{"formula": "monoclinic HfO2", "sg": "P2_1/c", "case": "Pd_Hf center, μ_tot(q = 0) = 0 μB, μ_tot(q = -1) = 1 μB", "xc": "DFT (r2SCAN)", "remark": "the host also self-traps holes; such barriers missed their lab check, and real ones can be far lower", "classical h⁺ capture barrier (CCD curve crossing, q_initial = -1) [eV]": 0.17, "Marcus hole-capture barrier, q = -1 [eV]": 0.12}
{"formula": "β-Si3N4", "sg": "P63/m", "case": "As on N's site, on the N site with 3 Si neighbours at a mean 1.74 Å, net spin 1 μB at charge -1 and 0 μB at charge -2, in a metastable form at charge -1", "xc": "DD-r2SCAN", "remark": "one charge is never the lowest (negative U); such barriers missed their lab check, and real ones can be far lower", "classical barrier to electron trapping by the defect in charge state -1, from configuration-coordinate curves [eV]": 0.57, "Marcus activation energy for electron capture by the defect in charge state -1 [eV]": 0.71}
{"formula": "m-ZrO2", "case": "Hg_Zr center, μ_tot(q = -1) = 1 μB, μ_tot(q = -2) = 0 μB", "xc": "HISS", "remark": "one charge is never the lowest (negative U); the carrier changes its orbital on the way; such barriers missed their lab check, and real ones can be far lower", "classical barrier to electron trapping by the defect in charge state -1, from configuration-coordinate curves [eV]": 2.35, "Marcus activation energy for electron capture by the defect in charge state -1 [eV]": 2.45}
{"formula": "alpha-quartz SiO2", "sg": "P3_221", "case": "O_i center, overall spin moment 1 μB when the defect charge is -1, 0 μB when it is -2, metastable arrangement when it is -1", "xc": "hybrid DFT (HSE06)", "remark": "from an extrapolated curve; such barriers missed their lab check, and real ones can be far lower", "classical h⁺ capture barrier (CCD curve crossing, q_initial = -2) [eV]": 1.17}
{"formula": "wurtzite GaN", "sg": "P63mc", "case": "interstitial Ru, net spin 1 μB at charge +1 and 0 μB at charge 0, in a metastable form at charge +1", "xc": "HISS", "remark": "one charge is never the lowest (negative U); the spin is unsure; such barriers missed their lab check, and real ones can be far lower", "classical barrier to electron trapping by the defect in charge state +1, from configuration-coordinate curves [eV]": 0.21, "Marcus activation energy for electron capture by the defect in charge state +1 [eV]": 0.22, "Marcus hole-capture barrier, q = 0 [eV]": 2.26}
{"formula": "α-Al2O3", "sg": "R-3c", "case": "Sb_Al center, overall spin moment 1 μB when the defect charge is -3, 0 μB when it is -4, metastable arrangement when it is -3", "xc": "DFT (r2SCAN)", "remark": "one charge is never the lowest (negative U); an unsure charge correction; the carrier changes its orbital on the way; such barriers missed their lab check, and real ones can be far lower", "classical barrier to electron trapping by the defect in charge state -3, from configuration-coordinate curves [eV]": 0.13, "Marcus activation energy for electron capture by the defect in charge state -3 [eV]": 0.12}
{"formula": "beta-Ga2O3", "sg": "C2/m", "case": "N_i center, μ_tot(q = +4) = 1 μB, μ_tot(q = +3) = 0 μB", "xc": "hybrid DFT (HSE06)", "remark": "the same atoms are lower as another defect; the host also self-traps holes; such barriers missed their lab check, and real ones can be far lower", "classical h⁺ capture barrier (CCD curve crossing, q_initial = +3) [eV]": 0.28}
{"formula": "diamond cubic Si", "sg": "Fd-3m", "case": "interstitial Ta, net spin 1 μB at charge 0 and 0 μB at charge -1", "xc": "HISS", "remark": "such barriers missed their lab check, and real ones can be far lower", "classical barrier to electron trapping by the defect in charge state 0, from configuration-coordinate curves [eV]": 0.02, "Marcus activation energy for electron capture by the defect in charge state 0 [eV]": 0.01}
{"formula": "HfZrO4", "sg": "Pc", "case": "Pt_Hf center, μ_tot(q = -3) = 1 μB, μ_tot(q = -4) = 0 μB", "xc": "hybrid DFT (HSE06)", "remark": "it has rearranged away from the named sites; one charge is never the lowest (negative U); one vibration describes it poorly; such barriers missed their lab check, and real ones can be far lower", "classical barrier to electron trapping by the defect in charge state -3, from configuration-coordinate curves [eV]": 0.12, "Marcus activation energy for electron capture by the defect in charge state -3 [eV]": 0.02}
{"formula": "4H-SiC", "case": "Be_Si center, at the h site of Si, total magnetic moment 2 μ_B for q = 0 and 1 μ_B for q = -1", "xc": "DFT (r2SCAN)", "remark": "the spin is unsure; from an extrapolated curve; such barriers missed their lab check, and real ones can be far lower", "classical h⁺ capture barrier (CCD curve crossing, q_initial = -1) [eV]": 0.00}